{"formula": "triclinic FeHfNS₂", "sg": "P-1", "xc": "r2SCAN+rVV10", "heat of formation [eV atom⁻¹]": -1.23}
{"formula": "triclinic Sr₅VSb₄", "sg": "P1", "xc": "r2SCAN meta-GGA", "heat of formation [eV atom⁻¹]": -1.08}
{"formula": "monoclinic CrGa₄Ge", "sg": "C2", "xc": "r2SCAN meta-GGA", "heat of formation [eV atom⁻¹]": 0.02}
{"formula": "monoclinic Ru₂VO₆", "sg": "Pc", "xc": "r2SCAN+U", "heat of formation [eV atom⁻¹]": -1.68}
{"formula": "monoclinic NiSc₂Ti₃N₆", "sg": "C2/m", "xc": "r2SCAN meta-GGA", "heat of formation [eV atom⁻¹]": -1.67}
{"formula": "monoclinic In₂B", "sg": "P2₁/m", "xc": "DFT (PBEsol)", "heat of formation [eV atom⁻¹]": 0.06}
{"formula": "orthorhombic Ti₂RuO", "sg": "Cmcm", "xc": "r2SCAN meta-GGA", "heat of formation [eV atom⁻¹]": -1.66}
{"formula": "monoclinic RuO₃", "sg": "P2₁/c", "xc": "r2SCAN+rVV10", "heat of formation [eV atom⁻¹]": -0.92}
{"formula": "BO", "sg": "Pnnm", "xc": "r2SCAN+rVV10", "heat of formation [eV atom⁻¹]": -1.95}
{"formula": "hexagonal WN", "sg": "P6₃mc", "observed": "WN (δ, WC-type, P-6m2): formation enthalpy -24.5 kJ/mol (298 K)", "xc": "r2SCAN meta-GGA", "heat of formation [eV atom⁻¹]": -0.27}
{"formula": "In13P11S3", "sg": "P3", "xc": "r2SCAN+rVV10", "heat of formation [eV atom⁻¹]": -0.39}
{"formula": "orthorhombic Sr₂AlO₃", "sg": "Immm", "xc": "r2SCAN meta-GGA", "heat of formation [eV atom⁻¹]": -2.80}
{"formula": "tetragonal Hf₂Nb₂Fe₄Ge₃Si₄", "sg": "I4/mmm", "xc": "r2SCAN meta-GGA", "heat of formation [eV atom⁻¹]": -0.49}
{"formula": "orthorhombic GaHfF₇", "sg": "Cmme", "xc": "r2SCAN+rVV10", "heat of formation [eV atom⁻¹]": -3.57}
{"formula": "cubic La₁₂Fe₆Sn", "sg": "Im-3", "xc": "r2SCAN meta-GGA", "heat of formation [eV atom⁻¹]": 0.04}
{"formula": "triclinic ZnSeF₆", "sg": "P-1", "xc": "r2SCAN+rVV10", "heat of formation [eV atom⁻¹]": -2.08}